Task: estimate the HSE result for Pd_Al in AlN (charge +2, spin 1/2, about Cs symmetry, nucleus: Al with 4 N at 1.86 to 1.95 Å, 3.21 Å from the atom with the most spin, mean of 2 alike) (remark: the isotropic part lacks core polarization).
Answer: isotropic component of the aluminum-27 hyperfine interaction 7.33 MHz and b(²⁷Al) = (A∥ − A_iso)/2 1.06 MHz

Q: What does PBEsol on HSE06 geometries give for the (Zr_Al–Mg_Al) defect complex in corundum (Al2O3) (charge +1, spin 1/2, about C1 symmetry, nucleus: Al with 6 O at 1.81 to 2.01 Å, 1.84 Å from the atom with the most spin) (remark: the isotropic part lacks core polarization)?
A: The isotropic component of the aluminum-27 hyperfine interaction is -18.1 MHz and the b(²⁷Al) = (A∥ − A_iso)/2 is 0.52 MHz.